Formula & Symmetry & System & Theory & Luminescence band width at 300 K for capture of an electron by the defect with charge 0 [eV] \\
\hline
CsTmS2 & R-3m, no. 166 & substitutional P on the S site (P_S) & r²SCAN+rVV10 with HSE06 band edges & 0.40 \\